Calculated properties

compound; space group; case; functional; remark; result
ZrTa5C6(010) surface; Cmmm; film thickness 20.1 Å; DFT (r2SCAN); -; DOS within ~0.2 eV of EF 0.306 states/eV per atom
TaWMo3S10; Cm; ultrathin sheet, 1-layer slab; rVV10; -; DOS within ~0.2 eV of EF 0.277 states/eV per atom
Cu2AlInS4; C2; -; B3PW91; -; median optical transition energy 7.239 eV
MgCd5Te6; P2; In substituting for Cd (site 3 of 3), 1 in 10; DFT (r2SCAN); doubtful; "total spin magnetic moment of the cell 0.000 Bohr magnetons; highest spin moment of any atom 0.000 Bohr magnetons"
Zr6PtGe2; P31m; -; optB88-vdW; -; DOS within ~0.4 eV of EF 1.001 states/eV per atom
Cs2BiF6; P-3m1; -; DFT (r2SCAN); -; "lattice constant a 6.505 angstrom; c-axis length 5.019 angstrom"
Ga5AlP3As3; P3m1; neutral arsenic vacancy (site 1 of 3), periodic cell with 36 atoms; DSH; -; "calculated E_LUMO − E_HOMO 0.000 eV; highest spin moment of any atom 0.125 Bohr magnetons"
BaLaTe2; R-3m; -; DFT (r2SCAN); -; mean atomic volume 38.3 Å³ per atom